formula; symmetry; method; result
MgCd3S4; P-43m; G0W0 with spin-orbit coupling; calculated bandgap energy 3.10 eV
LaSnO; P4/nmm; r2SCAN, harmonic; "lowest zone-centre optical mode frequency calculated with r2SCAN (negative if imaginary) 43 cm^-1; highest Γ-point phonon frequency without LO-TO splitting (r2SCAN) 429 cm^-1; min. cell-doubling phonon freq. (r2SCAN, imaginary as negative) 27 cm^-1; softest unstable phonon frequency calculated with the r2SCAN functional (negative, or 0 if there is none) 0 cm^-1; highest frequency in the r²SCAN phonon dispersion 517 cm^-1; mode-averaged phonon frequency ω_avg from the r2SCAN meta-GGA 191 cm^-1"